Calculated properties

1. orthorhombic MgSn2Sb2 (space group Cmc2_1, #36): r2SCAN+rVV10, from the optical spectrum intraband plasma frequency 2.89 eV
2. orthorhombic TiSCl (space group Pmmn, #59): r2SCAN+D4, from the optical spectrum intraband plasma frequency 1.77 eV
3. rhombohedral Cs4Au7Sn2 (space group R-3m, #166): r2SCAN, from the optical spectrum intraband plasma frequency 2.35 eV
4. orthorhombic Nd11Au4In9 (space group Cmmm, #65): r2SCAN, from the optical spectrum intraband plasma frequency 2.28 eV
5. Zr4CuO2 (space group Cmcm): r2SCAN, from the optical spectrum intraband plasma frequency 3.34 eV
6. orthorhombic Ta3Al (space group Cmcm, #63): r2SCAN, from the optical spectrum intraband plasma frequency 2.90 eV
7. tetragonal Y4Bi3Te (space group I4/mmm, #139): r2SCAN, from the optical spectrum intraband plasma frequency 3.34 eV
8. orthorhombic Ti5Os (space group Cmmm, #65): r2SCAN, from the optical spectrum intraband plasma frequency 3.51 eV